First-principles data

[r²SCAN+D4] LiCd2Cl5 (space group P3m1): static dielectric constant = 9.6
[r²SCAN] monoclinic RbLiSnO2 (space group No. 12): static dielectric constant = 8.9
[r²SCAN+rVV10] triclinic magnesium chlorite (space group No. 2): static dielectric constant = 5.7
[r²SCAN] monoclinic KCuAu2S2 (space group No. 11): static dielectric constant = 9.7
[r²SCAN] monoclinic AgRhS2 (space group No. 12): static dielectric constant = 17.1
[r²SCAN+rVV10] rhombohedral KTlSb2Te4 (space group No. 166): static dielectric constant = 83.2
[r²SCAN] rhombohedral CsNaPb2Te3 (space group No. 160): static dielectric constant = 35.8
[r²SCAN] trigonal Na3TlF6 (space group No. 163): static dielectric constant = 5.6
[r²SCAN+rVV10] tetragonal RbB2F7 (space group No. 113): static dielectric constant = 4.3
[r²SCAN+rVV10] orthorhombic KNa2PO4 (space group No. 31): static dielectric constant = 5.7
[r²SCAN+rVV10] tetragonal Tl3InCl4 (space group No. 99): static dielectric constant = 46.9
[r²SCAN] orthorhombic KNaPdTe2 (space group No. 36): static dielectric constant = 12.0
[r²SCAN+rVV10] RuAsP (space group Pmn21): static dielectric constant = 30.0
[r²SCAN+rVV10] hexagonal barium oxide chloride (space group No. 186): static dielectric constant = 7.6
[r²SCAN] orthorhombic Nd2TiN2S2 (space group No. 42): static dielectric constant = 70.4
[r²SCAN] Sr2WO5 (space group Pna21): static dielectric constant = 40.9
[r²SCAN+D4] monoclinic LaBiO2Br2 (space group No. 11): static dielectric constant = 19.3
[r²SCAN] cubic RaSbO3 (space group No. 225): static dielectric constant = 60.7
[r²SCAN] K3NaF4 (space group Fmm2): static dielectric constant = 7.2
[r²SCAN] KScOF2 (space group P4/mmm): static dielectric constant = 16.6
[r²SCAN] monoclinic RbUO3Cl (space group No. 11): static dielectric constant = 10.1
[r²SCAN+rVV10] rhombohedral NaAgSn2Te3 (space group No. 160): static dielectric constant = 254.0
[r²SCAN] Li2TiO3 (space group Imm2): static dielectric constant = 48.7; vs measured: Li2TiO3 (C2/c): static permittivity 22 (ceramic, microwave frequency)
[r²SCAN+rVV10] rhombohedral strontium nitride fluoride (space group No. 166): static dielectric constant = 19.2